Simulation summary

zinc metagermanate ilmenite, palladium atom occupying a zinc lattice site, 1/8 substitution by GGA-PBEsol => total spin moment ms of the cell 2 Bohr magnetons, highest spin magnetic moment among all atomic sites 1.241 Bohr magnetons
Nb3Mo3CoAl (R3, #146), iron atom occupying a cobalt lattice site, 1/4 substitution by r²SCAN => density of electronic states g(E) within roughly 0.4 eV on either side of the Fermi level 0.835 states/eV per atom, spin polarization around the Fermi energy 13.03 %, total spin moment ms of the cell 9.83 Bohr magnetons, highest spin magnetic moment among all atomic sites 2.666 Bohr magnetons
iron chromium sulfide (FeCr2S4) (C2/m, #12), (0 0 1)-oriented surface, thickness t = 5.1 Å by r²SCAN => density of electronic states g(E) within roughly 0.2 eV on either side of the Fermi level 0.477 states/eV per atom
vanadium monoselenide (VSe) (Cmcm, #63), copper atom occupying a vanadium lattice site, 1/16 substitution by GGA-PBEsol (remark: doubtful: the moment doesn't fit the electron count, so bands are partly filled on this k-mesh) => total spin moment ms of the cell 2.582 Bohr magnetons, highest spin magnetic moment among all atomic sites 2.054 Bohr magnetons